Calculations on the (001) surface of K2MnP2S6 (P21/c) (ending in 2 S over P) with r2SCAN+rVV10 yield a m_loc of the uppermost Mn sites of 4.33 Bohr magnetons.

Calculations on Li_Zn in ordered ZnSe0.75S0.25 (P-43m) (in the growth regime where the defect forms most readily) with r2SCAN with HSE06 band edges (remark: further charges may be stable) yield a formation energy for EF in the middle of the band gap of -0.02 eV.

With r2SCAN with HSE06 band edges, we obtain for Dy_Cd in wurtz-stannite CdCu2SiSe4 (in the growth regime where the defect forms most readily) (remark: further charges may be stable) a formation energy for EF in the middle of the band gap of 1.31 eV.

Calculations on O_N in ordered Ga0.75Al0.25N (Pm) (1b site (0.87, 0.5, 0.16), under growth conditions most favorable to the defect) with r2SCAN with HSE06 band edges yield a formation energy for EF in the middle of the band gap of 0.35 eV.

With HSE06, we obtain for Si_As in IrRhTi2As2 (Pm) (Wyckoff position 1b at (0.62, 0.5, 0.38)) an E(0/-) - E_VBM of 0.02 eV and an E_CBM - E(0/-) of 1.71 eV.

With HSE06, we obtain for Y2Br5 (P21/m) a calculated monolayer band gap of 1.07 eV.

With r²SCAN, we obtain for the (010) surface of YRhO3 (Pnma) (ending in half a plane of Rh over O) an E_surf of 2.3 J m⁻².

Calculations on Sr2CuSi2O7 (P-421m) with r²SCAN yield an enthalpy of formation of -2.8 eV/atom.